Calculated properties

With r2SCAN+rVV10, we obtain for ZnEt2 adsorbed on amorphous Si3N4 with 4.3 F and 4.3 NH per nm² (not dissociated, surface concentration 0.86E14 cm-2) (remark: one small patch, and a learned potential made the glass; the surface is metastable, as it has a lower form) a shortest nonbonded distance from adsorbate Zn to surface F of 2.79 Å and a largest change in Zn-C bond length on adsorption of 0.015 Å.